- hafnium niobium nitride (HfNbN₂) in Pmm2, #25: GGA-PBEsol electrical resistivity at 300 K 28 μΩ-cm
- RbHg₄P₂Bi in R3̄m, #166: SOGGA heat of formation 0.0 eV/atom
- InGa6Sb5As2 in R3m: PET-MAD-S 1.6 (machine-learned potential) mean atomic volume 28 Å3/atom
- Nb₄S₃Se₅ in P3m1, #156: GFN1-xTB (tight binding) (remark: doubtful: it relaxed to a cell whose proportions differ from the given one's by over 8%) electronic density of states near the Fermi level (within about 0.4 eV) 1.113 states/eV per atom